Calculated properties

When Pd4Au2Cu5(100) (C2/m) (film 12.8 angstroms in thickness) is calculated with OFR2, the workfunction is 4.69 eV.
We ran HSE06 on a (110)-oriented film of Sr4Mg3Zn2 (around 8 Å in thickness, indices relative to the ordered structure's axes, outermost Zn exchanged for In) and found that its workfunction is 2.84 eV.
When a 2D sheet of OsOCl2 (Immm) (2-layer slab) is calculated with BEEF-vdW (remark: doubtful), the workfunction is 5.34 eV.
We ran MS0 on PdAu4Ag4(100) (I4/mmm) (film 8.6 angstroms in thickness) and found that its workfunction is 4.65 eV.
We ran HSE06 on the (100) surface of Y4BiTe3 (I4/mmm) (15.3 Å film) and found that its workfunction is 3.07 eV.
When AuAl(001) (P4/nmm) (film 5.3 angstroms in thickness) is calculated with TASK, the workfunction is 4.15 eV.
When Hf2ZnC(001) (Cmcm) (film 4.5 angstroms in thickness) is calculated with GGA-PBEsol, the workfunction is 3.55 eV.
When the (100) surface of ScIn3AlN5 (Imm2) (5.1 Å film) is calculated with GGA-PBEsol (remark: doubtful: the cell's symmetry or starting geometry may have kept it from a lower structure), the workfunction is 4.47 eV.
When VCo3(0001) (P63/mmc) (film 12.0 angstroms in thickness) is calculated with r²SCAN (remark: doubtful), the workfunction is 4.93 eV.
When Sn_Rh in a sheet of RhSbS3 (1 out of 8) is calculated with optB86b-vdW (remark: doubtful), the workfunction is 5.14 eV.
When ZnInF6(11-20) (R-3) (film 5.3 angstroms in thickness) is calculated with r²SCAN+rVV10+SOC, the workfunction is 10.20 eV.
We ran GGA-PBEsol on a (101)-oriented film of TaRu3Ge2 (around 11 Å in thickness, indices relative to the ordered structure's axes, outermost Ru exchanged for Pd) and found that its workfunction is 4.80 eV.
We ran GGA-PBEsol on Sc4CN(010) (C2/m) (film 9.7 angstroms in thickness) and found that its workfunction is 3.08 eV.
When CaCuPtGe2(100) (I-4m2) (film 4.2 angstroms in thickness) is calculated with HSE12+SOC, the workfunction is 3.84 eV.
We ran r²SCAN+SOC on Zr6IrCu5(010) (Cmmm) (film 13.6 angstroms in thickness) and found that its workfunction is 3.71 eV.
We ran r²SCAN+SOC on the (110) surface of Hf2Zn2Ga (Cmmm) (12.0 Å film) and found that its workfunction is 3.80 eV.
We ran GGA-PBEsol on Pt3S2Se2Te2(010) (Cm) (film 5.8 angstroms in thickness) (remark: doubtful) and found that its workfunction is 5.06 eV.
We ran LDA on a (10-11)-oriented film of IrRh2In4 (around 8 Å in thickness, indices relative to the ordered structure's axes, outermost In exchanged for Ga) and found that its workfunction is 4.41 eV.
We ran HSE06 on the (10-10) surface of PtCu2 (P-3m1) (11.6 Å film) and found that its workfunction is 4.83 eV.
We ran GGA-PBEsol on Zr2Ni2Sb(101) (P4/mbm) (film 9.6 angstroms in thickness) and found that its workfunction is 3.56 eV.
We ran MGGAC on Ag2Al(001) (C2/c) (film 11.5 angstroms in thickness) and found that its workfunction is 4.69 eV.
When a (110) film of Ta8Zn (about 14 Å thick) is calculated with LDA, the workfunction is 5.04 eV.
We ran GGA-PBEsol on Sr5Ga2(100) (C2/c) (film 9.0 angstroms in thickness) and found that its workfunction is 2.42 eV.
When Y5SiSe4(100) (I4/m) (film 9.0 angstroms in thickness) is calculated with LDA, the workfunction is 2.74 eV.